formula & system & method & remark & result \\
\hline
HCOOH(a) → CHOH(a) + O(a) on Ru(10-15) precovered with 1.2 2,3-dimethylbutadiene/nm² & 1.69 nm² cell, dmbd: 2,3-dimethylbutadiene & harmonic transition-state theory on optB88-vdW//rev-vdW-DF2 & the same calculation in rev-vdW-DF2 missed its lab check on clean surfaces' barriers; any barrier to entering the layer is left out & decadic logarithm of the reactive sticking coefficient at 300 °C in the absence of blocking by the layer 0.0 \\
loss of one H atom from adsorbed (CH3)3CNH2 to the Rh(111) surface, leaving CH3C(CH2)(CH3)NH2* and H*, at a PF3 precoverage of 3.0 per nm² & slab cell with a surface area of 1.01 nm² & harmonic transition-state theory on optB88-vdW//rev-vdW-DF2 & the same calculation in rev-vdW-DF2 missed its lab check on clean surfaces' barriers; any barrier to entering the layer is left out; may be too fast, as any rise to the separated fragments isn't counted & decadic logarithm of the reactive sticking coefficient at 300 °C in the absence of blocking by the layer 0.0 \\
reaction Co(tmeda)Cl2* → Co(tmeda)Cl* + Cl* on Co/Si-terminated CoSi(100) precovered with 2.6 N(CH3)2 per nm² & 1.56 nm² cell, tmeda: tetramethylethylenediamine & harmonic transition-state theory on optB88-vdW//rev-vdW-DF2 & the same calculation in rev-vdW-DF2 missed its lab check on clean surfaces' barriers; any barrier to entering the layer is left out; no saddle was found on the path; may be too fast, as any rise to the separated fragments isn't counted & decadic logarithm of the reactive sticking coefficient at 300 °C in the absence of blocking by the layer 0.0 \\
reaction Co(tmeda)Cl2* → Co(CH3N(CH2)CH2CH2N(CH3)CH3)Cl2* + H* on Si-terminated CoSi2(111) precovered with 6.1 I per nm² & 1.49 nm² cell, tmeda: tetramethylethylenediamine & harmonic transition-state theory on r2SCAN+rVV10//rev-vdW-DF2 & the same calculation in rev-vdW-DF2 missed its lab check on clean surfaces' barriers; the layer rearranges into a higher form than its reference, and a lower one may exist; the search may have missed a lower arrangement of the layer; the barrier may be too low, as DFT didn't follow the whole path; may be too fast, as any rise to the separated fragments isn't counted & decadic logarithm of the reactive sticking coefficient at 300 °C in the absence of blocking by the layer -10.2 \\
the reaction TiCpCl3* → TiCpCl2* + Cl* on Al-terminated γ-TiAl(110) precovered with 7.3 CH3 per nm² & 1.37 nm² cell & harmonic transition-state theory on RPBE//rev-vdW-DF2 & the surface itself rearranges; counts from the reactant's rearranged layer; any barrier to entering the layer is left out; may be too fast, as any rise to the separated fragments isn't counted & decadic logarithm of the reactive sticking coefficient at 300 °C in the absence of blocking by the layer -25.0 \\
surface reaction SiH2I2_ad → SiH2I_ad + I_ad on Si-terminated NiSi2(111) in the presence of 8.7 coadsorbed Cl per nm² & slab cell with a surface area of 1.15 nm² & harmonic transition-state theory on RPBE//rev-vdW-DF2 & the barrier may be too high, as the path starts above the reactants' lowest state; the surface itself rearranges; the layer rearranges into a higher form than its reference, and a lower one may exist & decadic logarithm of the reactive sticking coefficient at 300 °C in the absence of blocking by the layer -41.8 \\
the reaction AlH3(N(CH3)3)* → AlH2(N(CH3)3)* + H* on Al-terminated Al3Ti(110) precovered with 17.9 Ti per nm² & 1.4 nm² cell & harmonic transition-state theory on RPBE//rev-vdW-DF2 & the surface itself rearranges; the program warned about an electronic state; may be too fast, as any rise to the separated fragments isn't counted & log10 of the reactive sticking coefficient at 300 °C 0.0 \\
dissociation of adsorbed SiH2Cl2 into SiHCl2* and H* on Si-terminated NbSi2(10-12) bearing 7.8 CH3O per nm² & slab cell with a surface area of 1.53 nm² & harmonic transition-state theory on optB88-vdW//rev-vdW-DF2 & the same calculation in rev-vdW-DF2 missed its lab check on clean surfaces' barriers; the saddle has no imaginary mode on a rigid slab; the surface itself rearranges; the layer rearranges into a higher form than its reference, and a lower one may exist & decadic logarithm of the reactive sticking coefficient at 300 °C in the absence of blocking by the layer -15.4 \\
reaction Al(CH3)2Cl* → Al(CH3)2* + Cl* on Al-terminated θ-CuAl2(001) precovered with 2.2 Me-amd per nm² & 1.83 nm² cell, Me-amd: N,N'-dimethylacetamidinate & harmonic transition-state theory on RPBE//rev-vdW-DF2 & the layer has a lower arrangement that the search missed; counts from the reactant's rearranged layer; the top may be too high, as its layer is in a higher form than the reactant's; may be too fast, as any rise to the separated fragments isn't counted & decadic logarithm of the reactive sticking coefficient at 300 °C in the absence of blocking by the layer -9.8 \\
CH3OH(ads) → CH3O(ads) + H(ads) on MeCp-covered Ir(211) (1.6 MeCp/nm²) & slab cell with a surface area of 1.82 nm² & harmonic transition-state theory on rev-vdW-DF2 & this method missed its lab check on clean surfaces' barriers; any barrier to entering the layer is left out & decadic logarithm of the reactive sticking coefficient at 300 °C in the absence of blocking by the layer -0.1 \\
Ru(CO)4(ads) → Ru(CO)3(ads) + CO(ads) on RuAl(100) (Al termination, H precoverage 13.0 nm⁻²) & slab cell with a surface area of 1.07 nm² & harmonic transition-state theory on r2SCAN+rVV10//rev-vdW-DF2 & the same calculation in rev-vdW-DF2 missed its lab check on clean surfaces' barriers; the saddle has no imaginary mode on a rigid slab; the layer rearranges into a higher form than its reference, and a lower one may exist; may be too fast, as any rise to the separated fragments isn't counted & decadic logarithm of the reactive sticking coefficient at 300 °C in the absence of blocking by the layer 0.0 \\
the reaction Mo(PF3)6* → Mo(PF3)5* + PF3* on Mo(110) precovered with 1.7 PF3 per nm² & 1.75 nm² cell & harmonic transition-state theory on RPBE//rev-vdW-DF2 & a lower path, on which other bonds change too, may exist; only an estimate, as no saddle converged; may be too fast, as any rise to the separated fragments isn't counted & decadic logarithm of the reactive sticking coefficient at 300 °C in the absence of blocking by the layer -29.6 \\
AlI3* dissociation to AlI2* + I* on the Al/Ir termination of IrAl(110), I-precovered at 4.9 nm⁻² & slab cell with a surface area of 1.02 nm² & harmonic transition-state theory on r2SCAN+rVV10//rev-vdW-DF2 & the same calculation in rev-vdW-DF2 missed its lab check on clean surfaces' barriers; any barrier to entering the layer is left out; may be too fast, as any rise to the separated fragments isn't counted & decadic logarithm of the reactive sticking coefficient at 300 °C in the absence of blocking by the layer -2.1 \\
the reaction Ti(CH3CH(CH3)O)4* → Ti(CH3CH(CH3)O)3(CH3C(CH3)O)* + H* on Si-terminated C54-TiSi2(111) precovered with 13.2 H per nm² & 1.82 nm² cell & harmonic transition-state theory on optB88-vdW//rev-vdW-DF2 & the same calculation in rev-vdW-DF2 missed its lab check on clean surfaces' barriers; the layer has a lower arrangement that the search missed; the surface itself rearranges; the layer rearranges into a higher form than its reference, and a lower one may exist; the search may have missed a lower arrangement of the layer; may include a further rebuilding of the surface; may be too fast, as any rise to the separated fragments isn't counted & decadic logarithm of the reactive sticking coefficient at 300 °C in the absence of blocking by the layer -3.8 \\
reaction IrCl3* → IrCl2* + Cl* on Si-terminated IrSi(011) (axes b < a < c) precovered with 7.6 Si per nm² & slab cell with a surface area of 1.57 nm² & harmonic transition-state theory on RPBE//rev-vdW-DF2 & no saddle, as the path falls straight to the products; may be too fast, as any rise to the separated fragments isn't counted & log10 of the reactive sticking coefficient at 300 °C 0.0 \\
reaction AlCl3* → AlCl2* + Cl* on Al-terminated Al3Ta(110) precovered with 8.6 Cl per nm² & slab cell with a surface area of 1.4 nm² & harmonic transition-state theory on optB88-vdW//rev-vdW-DF2 & the same calculation in rev-vdW-DF2 missed its lab check on clean surfaces' barriers; the layer has a lower arrangement that the search missed; the barrier may be far too high, as the path may not begin at the reactant's lowest pose; the surface itself rearranges; may include a further rebuilding of the surface; no saddle, and the path may rise further; may be too fast, as any rise to the separated fragments isn't counted & decadic logarithm of the reactive sticking coefficient at 300 °C in the absence of blocking by the layer -16.7 \\